compound & symmetry & system & functional & remark & electron affinity [eV] \\
\hline
CoGeTe & Pbca, #61 & (001) face, 11.0 Å thick & r2SCAN+rVV10 & - & 4.8 \\
La$_{4}$N$_{2}$SSe$_{2}$ & C2/m, #12 & (010) face, 6.0 Å thick & GAM & - & 3.2 \\
Li$_{2}$Ba$_{2}$SbBi & P-6m2, #187 & (11-20) face, 7.4 Å thick & r2SCAN+D4 & - & 2.9 \\
ScBi$_{3}$O$_{6}$ & P2$_{1}$/c, #14 & (010) face, 6.2 Å thick & r2SCAN & - & 3.1 \\
NaSO$_{2}$Br & P2$_{1}$/m, #11 & (010) face, 8.2 Å thick & PBEsol & - & 5.0 \\
PtTeCl2 & P-1 & sheet, 2 layers & vdW-DF-cx & - & 5.6 \\
ZrGeSSe$_{3}$ & Cmc2$_{1}$, #36 & free-standing 2D crystal, number of layers: 1 & HSE06+D3 & - & 3.8 \\
CdVO$_{3}$ & Pnma, #62 & (100) face, 7.1 Å thick & r2SCAN & - & 3.5 \\
ZrSe2I2 & - & Hf substituting for Zr in a sheet, 16.7% Hf & HSE12s & - & 4.3 \\
RbSr$_{2}$TaO$_{5}$ & Immm, #71 & (010) face, 9.4 Å thick & HSE03+SOC & - & 3.2 \\
ordered Mg$_{0.5}$Hg$_{0.5}$S & Pmc2$_{1}$, #26 & (010) face, 21.0 Å thick & PBEsol & - & 4.9 \\
SrCrMn2F8 & Cmmm & (100) surface, 10.5 Å film & MS0 & not the ground state & 3.1 \\